First-principles data

Q: What does DFT-PBE give for BaSrSnTiO6 in Pmm2?
A: The bulk modulus is 127 GPa.

Task: estimate the DFT-r2SCAN result for Cu3Au-type Au3Pd.
Answer: bulk modulus 160 GPa

Task: estimate the SevenNet-0 (machine-learned potential) result for Zn3LiNaTe4 in #215.
Answer: bulk modulus 31 GPa

Q: What does rev-vdW-DF2 give for WMoPt2 in Pmm2?
A: The bulk modulus is 299 GPa.

Q: What does MACE-MPA-0 (machine-learned potential) give for Nb3Ti2HfC6 in #12?
A: The bulk modulus is 290 GPa.

Task: estimate the SevenNet-0 (machine-learned potential) result for InVMnB2 in #12 (remark: doubtful: it relaxed to a cell whose proportions differ from the given one's by over 8%).
Answer: bulk modulus 125 GPa

Q: What does MACE-MPA-0 (machine-learned potential) give for Zr2Hf5N7 in #12?
A: The bulk modulus is 268 GPa.

Q: What does PET-OMat-S (machine-learned potential) give for In8AlGaP2As8 in Pm?
A: The bulk modulus is 52 GPa.

Task: estimate the PET-OMat-S (machine-learned potential) result for Sn3GeTe3Se in R3m.
Answer: bulk modulus 28 GPa

Task: estimate the Stillinger-Weber (force field) result for ordered Cd0.75Zn0.125Hg0.125Se in #1.
Answer: bulk modulus 55 GPa

Task: estimate the PBE+D3(BJ) result for ordered WSe1.5Te0.5 in #31.
Answer: bulk modulus 55 GPa

Q: What does DFT-PBE give for Mo2WTa in #10?
A: The bulk modulus is 256 GPa.

Task: estimate the PBE+D3(BJ) result for ordered GaTe0.5Se0.5 in #187.
Answer: bulk modulus 29 GPa

Task: estimate the SevenNet-0 (machine-learned potential) result for NbTa2C3 in #164.
Answer: bulk modulus 305 GPa

Task: estimate the SevenNet-0 (machine-learned potential) result for AlInO3 in #9.
Answer: bulk modulus 85 GPa

Task: estimate the PET-OMat-S (machine-learned potential) result for W2MoSi4Ge2 in C2.
Answer: bulk modulus 191 GPa